Computed values

hexagonal Be$_2$Hf (space group P6/mmm) | r2SCAN (remark: not checked against measurements; the lattice has imaginary phonons at 295 K in one or more functionals) | product ρλ of resistivity and mean free path (constant mean free path, along a) 10.5 ×10⁻¹⁶ Ω m² | product ρλ of resistivity and mean free path (constant mean free path, along c) 7.03 ×10⁻¹⁶ Ω m² | product ρλ of resistivity and mean free path (constant mean free path, averaged over directions) 9.03 ×10⁻¹⁶ Ω m²
pristine Rh(111) surface, reaction Cl* + H* → HCl (ligand's removal by adsorbed hydrogen; following HCl → Cl* + H*), in-plane supercell area 0.99 nm² | transition-state theory on rev-vdW-DF2//r2SCAN+rVV10 (remark: not checked against measurements; its electronic state is in doubt; r2SCAN+rVV10's magnetism here may be an artefact; the products lie above the transition state) | log10 of the rate constant of crossing the barrier in s⁻¹ (100 °C) -6.0 | log10 of the rate constant of crossing the barrier in s⁻¹ (200 °C) -1.6 | log10 of the rate constant of crossing the barrier in s⁻¹ (300 °C) 1.3 | log10 of the rate constant of crossing the barrier in s⁻¹ (400 °C) 3.3